Computed values

* HgB3H2 in Fmmm, #69: HSE06 with spin-orbit coupling E_g(HSE06) − E_g(HSE06+SOC) 0.00 eV